| Formula | Symmetry | Case | Theory | Remark | Energy relative to the Fm-3m structure [meV/atom] |
|---|---|---|---|---|---|
| RhIn<sub>2</sub> intermetallic | Pnma | - | WC | doubtful: it includes the strain energy of another functional's geometry | -31.15 |
| VCu<sub>3</sub> intermetallic | Pmmn | - | PBEsol+SOC | doubtful: it includes the strain energy of another functional's geometry | -9.50 |
| copper germanide Cu<sub>2</sub>Ge | P-62m | - | TM | doubtful: it includes the strain energy of another functional's geometry | -40.90 |
| magnesium germanide Mg<sub>2</sub>Ge | P4/nmm | - | MACE-MPA-0 (machine-learned potential) | - | 87.79 |
| AgPd<sub>2</sub>Zn intermetallic | P4/mmm | P4/mmm symmetry prior to optimization | RPA@r2SCAN | - | -61.48 |
| Cs2SnCl6 | I4/mmm | started as P21/c | PBEsol | - | 0.04 |
| ScPb2TaO6 | P21/c | - | r2SCAN+rVV10 | doubtful: it includes the strain energy of another functional's geometry | -25.83 |
| Ba2BiTaO6 | R-3 | - | AM05 | doubtful: it includes the strain energy of another functional's geometry | -17.24 |
| MnCu<sub>2</sub>Ga intermetallic | F-43m | - | WC | doubtful: it includes the strain energy of another functional's geometry | 11.31 |
| potassium aluminum fluoride K<sub>3</sub>AlF<sub>6</sub> | R-3 | - | MS2 | doubtful: it includes the strain energy of another functional's geometry | -14.29 |
| double perovskite Ba<sub>2</sub>LuRuO<sub>6</sub> | - | P-1 symmetry prior to optimization | PBEsol | not the ground state | 0.02 |
| Pb2SnTiO6 | R3m | - | SevenNet-l3i5 (machine-learned potential) | - | -5.43 |
| ZnPd<sub>2</sub>In intermetallic | P6<sub>3</sub>/mmc | - | RPA@r2SCAN | doubtful: it includes the strain energy of another functional's geometry | 177.3 |
| Ni<sub>2</sub>CuSn intermetallic | Pmmn | - | RPA@r2SCAN | - | -14.85 |